rev-vdW-DF2 run on elementary step (CH3)3CNH2* → CH3C(CH2)(CH3)NH2* + H* on Ir(111) precovered with 1.9 cyclopentadienyl groups per nm², 1.61 nm² cell (remark: this method missed its lab check on clean surfaces' barriers; the layer has a lower arrangement that the search missed; the clean surface's cell may differ in width) finished: transition-state energy relative to that on the clean surface, both referenced to the gas phase = 0.48 eV
RPBE//rev-vdW-DF2 run on reaction SiH4* → SiH3* + H* on Si-terminated MnP-type RhSi(011) (axes b < a < c) precovered with 4.4 CH2CHCH2 per nm², 1.58 nm² cell (remark: the saddle has no imaginary mode on a rigid slab; the saddle is mainly another motion than the bond's breaking; it binds differently on the clean surface) finished: transition-state energy relative to that on the clean surface, both referenced to the gas phase = 1.38 eV
RPBE//rev-vdW-DF2 run on the reaction CCHCH2CCCHCHC* → CCH2CHC* + CCHCHC* on Rh(211) precovered with 5.6 O per nm², 1.07 nm² cell (remark: the barrier may be too high, as the path starts above the reactants' lowest state; the saddle has no imaginary mode on a rigid slab; the surface itself rearranges; the layer rearranges into a higher form than its reference, and a lower one may exist; the search may have missed a lower arrangement of the layer) finished: transition-state energy relative to that on the clean surface, both referenced to the gas phase = 1.35 eV
optB88-vdW//rev-vdW-DF2 run on elementary step (CH3)3CNH2* → CH3C(CH2)(CH3)NH2* + H* over Ru(0001) in the presence of 1.3 adsorbed PhEt molecules per nm², 1.59 nm² cell, PhEt: ethylbenzene (remark: the same calculation in rev-vdW-DF2 missed its lab check on clean surfaces' barriers; the clean surface's cell may differ in width) finished: transition-state energy relative to that on the clean surface, both referenced to the gas phase = 0.29 eV
RPBE//rev-vdW-DF2 run on H loss from SiH3CH3* to give SiH2CH3* and H* on the Si-terminated (112) facet of tetragonal-phase WSi2 already carrying 8.0 Cl adatoms per nm², 1.24 nm² cell (remark: the layer has a lower arrangement that the search missed; the surface itself rearranges; counts from the reactant's rearranged layer; the top may be too high, as its layer is in a higher form than the reactant's; may include a further rebuilding of the surface; it binds differently on the clean surface) finished: transition-state energy relative to that on the clean surface, both referenced to the gas phase = 2.18 eV
RPBE//rev-vdW-DF2 run on elementary step Si3H8* → SiH3SiHSiH3* + H* on the Si termination of Mo3Si(110) at 7.4 nm⁻² Br precoverage, 1.35 nm² cell (remark: the saddle has no imaginary mode on a rigid slab; it binds differently on the clean surface) finished: transition-state energy relative to that on the clean surface, both referenced to the gas phase = 2.93 eV
optB88-vdW//rev-vdW-DF2 run on reaction Cu(P(CH3)3)(Cp)* → Cu(cyclo[CCHCHCHCH])(P(CH3)3)* + H* on Al-terminated θ-CuAl2(001) precovered with 3.3 (Cp) per nm², 1.83 nm² cell (remark: the same calculation in rev-vdW-DF2 missed its lab check on clean surfaces' barriers; the surface itself rearranges; the layer rearranges into a higher form than its reference, and a lower one may exist; the search may have missed a lower arrangement of the layer; it binds differently on the clean surface) finished: transition-state energy relative to that on the clean surface, both referenced to the gas phase = 0.80 eV
RPBE//rev-vdW-DF2 run on dissociation of adsorbed CO into C* and O* on Si-terminated NiSi2(111) precovered with 15.6 Si atoms nm⁻², 1.15 nm² cell (remark: the barrier may be too high, as the path starts above the reactants' lowest state; the surface itself rearranges; it binds differently on the clean surface) finished: transition-state energy relative to that on the clean surface, both referenced to the gas phase = -0.12 eV